N dangling bond (back-bonded to two Si atoms) with added H near the Si2N2O/Si(001) interface, 3.2 Å from interface 2 on the amorphous Si2N2O side by hybrid DFT (HSE06) (remark: one site in one model; a lower structure may be missing; not checked against measurements) → binding energy (positive if bound) relative to interstitial H 4.5 Å into the amorphous Si2N2O (Fermi level at the VBM of Si) 1.36 eV, binding energy (positive if bound) relative to interstitial H 4.5 Å into the amorphous Si2N2O (Fermi level at mid-gap of Si) 1.36 eV, binding energy (positive if bound) relative to interstitial H 4.5 Å into the amorphous Si2N2O (Fermi level at the CBM of Si) 1.36 eV